Computed values

Formula  Space group  Case  Method  Remark  Electron affinity χ [eV]
SnZrSr₂O₆(010)  No. 14  8.7 Å film  r2SCAN+D3(BJ)-ATM  -  3.1
NiFr₂Cl₆(110)  No. 225  7.3 Å film  r2SCAN+rVV10  -  5.9
CaSr₂I₆  -  2D form  r2SCAN+rVV10  -  2.5
Zn₃Be₂SSe₄(100)  No. 119  7.6 Å film  HISS  -  2.9
Y₂SSeH₂(112̄0)  No. 164  9.4 Å film  optB88-vdW  -  3.2
In2ZrCl6  C2/m  (001) surface, 11.5 Å film  HSE06  -  3.8
VTiO₄(001)  No. 12  6.2 Å film  r2SCAN  -  5.8
SrRa₂Po₃(101̄0)  No. 164  17.4 Å film  HISS  -  3.3
Al₄ZnAs₄Se(112̄0)  No. 160  6.0 Å film  PBEsol  -  5.0
SnZnBa₂(010)  No. 11  9.6 Å film  HISS  -  2.3
CaMnF6  C2/m  (100) surface, 11.7 Å film  HSEsol  -  5.6
hexagonal YH₃O₃(0001)  -  3.5 Å film  r2SCAN  -  1.0
TlBeSbCl₆  No. 143  2D form, 1 layer  HSE12s  doubtful  1.5
Ge₂HfTiO₆(112̄0)  No. 160  5.6 Å film  r2SCAN  -  3.1
AlNiS₂(110)  No. 122  3.7 Å film  r2SCAN  -  4.7
Zn₂Cd₃MgS₆  -  (101̄0) slab, about 12 Å thick ({11-20} on the underlying hexagonal axes), with O for the outermost S  TM  -  3.9